Computed values

With r2SCAN+rVV10, we obtain for AlGe5Bi2 (P1, no. 1) a ΔE_f of 0.06 eV per atom.